Calculated properties

According to HSE06, a Se atom occupying an O lattice site in Sc3IrO in Cmcm (1 in 6) has a ΔE_sub of 4.24 eV.
At the PET-OMAD-S (machine-learned potential) level, a Cd atom occupying a Mg lattice site (next to 6 Ga and 6 Mg) in Mg2Ga in P-62m (1 in 24) shows a ΔE_sub of -0.09 eV.
According to optPBE-vdW, a W atom occupying a vanadium lattice site (site 1 of 2) in ordered Ta0.5Nb0.5VO3 in R3 (1 in 8) (remark: doubtful: it includes the strain energy of another functional's geometry) has a ΔE_sub of 2.57 eV.
At the r²SCAN+D3(BJ)-ATM level, Sb substituting for Zn (site 1 of 2) in CdZn3S4 in P-4m2 (1 in 12) (remark: doubtful: it includes the strain energy of another functional's geometry) shows a ΔE_sub of 3.89 eV.
According to r²SCAN+rVV10, Sb substituting for S (6-fold site) in PbSnS2 in R3m (1 in 14) has a ΔE_sub of 1.58 eV.
At the HSE06 level, a Hg atom occupying a Zn lattice site in Mg2LaZn3 in P6/mmm (1 in 18) shows a ΔE_sub of -0.34 eV.
At the HSE06 level, a Sr atom occupying a Ba lattice site in BaCuSi in P2_13 (1 in 8) shows a ΔE_sub of 0.05 eV.
According to r²SCAN+SOC, a Ga atom occupying a Zn lattice site in Zr5ZnSn3 in P6_3/mcm (1 in 4) (remark: doubtful: it includes the strain energy of another functional's geometry) has a ΔE_sub of -0.84 eV.
At the r²SCAN level, a Zn atom occupying a Ga lattice site in Sc3GaCN in P-3m1 (1 in 6) shows a ΔE_sub of 0.72 eV.
According to r²SCAN+rVV10, a Ni atom occupying a Cr lattice site in CrIr7 in Fm-3m (1 in 4) (remark: doubtful) has a ΔE_sub of 0.97 eV.
According to r²SCAN+rVV10, an As atom occupying an O lattice site (site 2 of 4) in Cs2Li2TiO4 in P-1 (1 in 16) (remark: doubtful: it includes the strain energy of another functional's geometry) has a ΔE_sub of 5.45 eV.
According to HSE06, Ga substituting for In in CsCl-type RhIn in Pm-3m (1 in 16) has a ΔE_sub of -0.23 eV.